cyclo[CH2CH2CHCHCH] adsorbed on Sc/Si-terminated ScSi(010) (axes c < a < b) by optB88-vdW//rev-vdW-DF2 (remark: the same calculation in rev-vdW-DF2 missed its lab check) → formation energy relative to CH4(g) and H2(g) 3.98 eV
monoclinic Ga2O3, Mg_Ga–V_O pair, charge 0, spin 1/2, on the O site with 3 Ga at a mean 1.91 Å and the Ga site with 6 O at a mean 2.00 Å, about C1 symmetry, nucleus: O with 3 Ga at 1.88 to 2.04 Å and 1 Mg at 2.11 Å, 4.26 Å from the atom with the most spin by PBEsol on HSE06 geometries (remark: this charge is never the stable one) → a_iso(¹⁷O) -20.1 MHz, ¹⁷O axial hyperfine parameter b with A∥ = a + 2b -1.23 MHz, nuclear quadrupole coupling constant of ¹⁷O -3.58 MHz, N↑ − N↓ in the atom's Voronoi cell 0.012 electrons
transition state for gas-phase ligand exchange between IrCl(CO)3 and Zn(C2H5)2 to give Ir(C2H5)(CO)3 and Zn(C2H5)Cl, reaction path with spin multiplicity 1 by ωB97X-D3(BJ) → r_Zn–Cl (forming bond) 2.77 Å, Mayer bond order of the developing zinc–chlorine bond 0.21
Mo(110) with its terrace covered by 5.4 Cl per nm², etch step *MoCl3 + *Cl → MoCl4(g) (the Mo is an adatom, and takes Cl from the terrace), 1.12 nm² supercell by RPBE//r2SCAN+rVV10 (remark: not checked against measurements; a structure isn't fully relaxed; its electronic state is in doubt) → ΔE‡ 0.22 eV, reverse barrier height referenced to the adsorbed products 0.55 eV
bare Cu(111) surface, reaction HfCpCl3 → HfCl3* + C5H5* (HfCpCl3 = trichloro(cyclopentadienyl)hafnium), surface cell area 0.88 nm² by r2SCAN+rVV10 (remark: this method missed its lab check on barriers) → ΔE‡ (from the adsorbed state) 1.02 eV, transition-state energy relative to the separated reactants -0.15 eV
Cu2O(100) with 5.6 bridging OH per nm² (a model of copper's native oxide), reaction [C4H9O3P]H* + Hf(NMe2)4 → [C4H9O3P]Hf(NMe2)3* + HNMe2 (Hf(NMe2)4 = tetrakis(dimethylamido)hafnium) at a full inhibitor layer of butylphosphonic acid (bound by BuPO3H2 + OH* → PC4H10O3* + H2O; 5.6 per nm²), less one molecule per cell,, 1.43 nm² cell, gas at 10 Pa by transition-state theory on r2SCAN+rVV10 (remark: not checked against measurements; a surface atom is drawn up, over an unknown barrier; its electronic state is in doubt; other bonds change too; the reference layer relaxed to a lower form; with estimated vibrations) → Ea,des of the gaseous product at 250 °C (Arrhenius) 0.40 eV, log10 of the prefactor of desorption of the gaseous product in s⁻¹ at 250 °C 16.8, log10(k_des/s⁻¹) of the gaseous product at 250 °C 13.0
gaseous Si(OMe)3(OPh), name: trimethoxy(phenoxy)silane by ωB97X-D3(BJ) → zero-point energy 6.161 eV
gas-phase reaction Ru(TMM)(CO)2 + Si2H6 → Ru(SiH3)2(TMM)(CO)2, tmm: trimethylenemethane by transition-state theory with Eckart tunneling on ωB97M-V//ωB97X-D3(BJ) (remark: this method missed its lab check on rates; overstated, as the saddle lies below the reactants; may be far slower at low pressure) → log10 of the high-pressure-limit rate constant (cm³ molecule⁻¹ s⁻¹) at 100 °C -12.0, log10 of the high-pressure-limit rate constant (cm³ molecule⁻¹ s⁻¹) at 200 °C -12.6, log10 of the high-pressure-limit rate constant (cm³ molecule⁻¹ s⁻¹) at 300 °C -13.0, log10 of the high-pressure-limit rate constant (cm³ molecule⁻¹ s⁻¹) at 400 °C -13.2
inverse spinel Zn2SnO4 (P4_122), Al_i by r2SCAN with HSE06 band edges (remark: a lower state may be missing; the guest may have taken a host atom's site; a further charge may be stable) → most positive stable charge state 3 e
the aqueous cleavage of the B-O bond of B(OH)2-OSi(OH)3 (a cluster model of borosilicate glass) by HF with HCl, 3 further explicit waters, etchant at 1 mol/L, its parts already together, associative path by r2SCAN-D4/SMD//B3LYP-D4 (remark: this method missed its lab check) → free energy of the pre-reaction complex with respect to the isolated reactants at 25 °C 15.6 kJ mol⁻¹, free energy of TS1 (B–F formation with H transfer) relative to the isolated reactants at 25 °C 31.0 kJ mol⁻¹, free energy of intermediate 1 (adduct) at 25 °C with respect to the separated reactants 20.8 kJ mol⁻¹, Gibbs free energy of the second intermediate (adduct) relative to the separated reactants at 25 °C 22.7 kJ mol⁻¹, Gibbs free energy change from the isolated reactants to transition state 3 (boron–oxygen bond scission) at 25 °C 29.0 kJ mol⁻¹, relative Gibbs energy of the post-reaction complex (25 °C, separated reactants as zero) 10.0 kJ mol⁻¹
a-InGaZnO4 (cooling rate 3 K/ps), O atom (neighbours Ga at 1.87 Å (which has 4 O), In at 2.17 Å (5 O), In at 2.20 Å (5 O), Zn at 2.36 Å (4 O)), defect-free, melt-quenched sample 3, broadened by 1 eV, energy scale aligned to the experimental peak of ZnO by LAK with a full core hole on r2SCAN geometries (remark: such values missed their lab check; a learned potential made the glass) → oxygen K-edge photoabsorption onset (defined by σ reaching 0.25 Mb) 531.96 eV, O K-edge absorption centroid position in the 528–548 eV window 538.34 eV, O K-edge NEXAFS peak position (1st of 3) 533.9 eV, energy of the 2nd of 3 peaks in the O K-edge XANES 538.6 eV, hν at O K-edge XAS peak 3 of 3 544.8 eV
oxygen occupying one chlorine site in a single layer of β-ZrNCl in vacuum by DFT-HSE06 (remark: a charge is only barely stable; such values missed their lab check) → charge-state transition level (+2/+1) referenced to the VBM 0.09 eV, charge-state transition level (+2/+1) under the CBM 2.80 eV, CTL (+2/+1) w.r.t. vacuum -7.34 eV